First-principles data

RbLi2SnF8 (P-1)
functional: HSE06
maximum absolute local magnetic moment on F (atomic-sphere integration): 0.48 Bohr magnetons

SrMgAg2Zn2 (P-3m1)
functional: r2SCAN
ΔE_f: -0.2 eV per atom

Ba3IrC4 (C2/m)
functional: r2SCAN
ratio of absorption cross-section to particle volume for a small sphere suspended in water at wavelengths of 400 to 700 nm: 17 μm²/μm³
ratio of absorption cross-section to particle volume for a small sphere suspended in water at wavelengths of 700 to 1350 nm: 3.9 μm²/μm³

FeRhPt14 (Amm2)
functional: r2SCAN
iron 3d density of states at the Fermi energy per eV per iron atom: 0.38
rhodium 4d density of states at the Fermi energy per eV per rhodium atom: 1.39
platinum 5d density of states at the Fermi energy per eV per platinum atom: 1.19

La2MgPd2 (P4/mbm)
functional: r2SCAN
unscreened intraband plasma energy: 3.30 eV
smallest eigenvalue of the unscreened plasma frequency tensor: 3.20 eV
lowest plasmon energy: 10.58 eV
Q_LSP (−ε′/ε″) at 633 nm: 0.37
α_s (opaque sample): 41 %
visible light transmittance of a 10 nm film: 34 %

TaMn2Co3 (Cmmm)
functional: r2SCAN
Ta–Co nearest-neighbor distance: 2.51 Å
Mn–Co nearest-neighbor distance: 2.52 Å

NaYP2Se6 (P-1)
functional: r2SCAN+rVV10
computed band gap E_g: 2.1 eV

LiCu2PdCl6 (P1)
functional: r2SCAN
DOS effective mass m_d* of the conduction band: 3.4 m_e
effective conduction band density of states (300 K): 1.6e+20 per cm³
splitting between the lowest CB and the next like-spin CB: 0.79 eV
energy separation to the opposite-spin conduction band minimum: 0.81 eV
m_h*: 7.4 m_e
valence band DOS mass: 7.7 m_e

NiRuP4 (P2/m)
functional: r2SCAN
net spin moment: 0.0 μ_B/atom

BaY2CoO5 (Pnma)
functional: r2SCAN+U
electron effective mass m*: 2.60 m_e

Ti6ON5 (C2/m)
functional: r2SCAN
bare plasma frequency ω_pl: 4.81 eV
Fermi velocity v_F (rms): 4.12 ×10⁵ m/s
product of electrical resistivity ρ and carrier mean free path λ: 9.55 ×10⁻¹⁶ Ω m²
ω_p,min: 3.98 eV
maximum plasma frequency: 5.24 eV
ρ × λ (best axis): 8.36 ×10⁻¹⁶ Ω m²

RbAl(NH2)4 (P4/n)
functional: r2SCAN+rVV10
bulk modulus K: 20 GPa

PbGaCl3 (C2/m)
functional: r2SCAN+rVV10
number of 3p electrons per chlorine atom in filled states: 5.4
mean energy of the filled chlorine 3p states measured from the valence band edge: -2.41 eV

LiTiTe2 (P-3m1)
functional: r2SCAN
normalized volume derivative of the magnetic moment, (V/M)(dM/dV): 0.28
B: 39.7 GPa

ZrSiSb (P4/nmm)
functional: r2SCAN
⟨q_Bader⟩(Zr): 1.45 e
⟨q_Bader⟩(Si): -0.67 e
⟨q_Bader⟩(Sb): -0.78 e

CaSe2 (I4/mcm)
functional: r2SCAN
electron effective mass m*: 0.47 m_e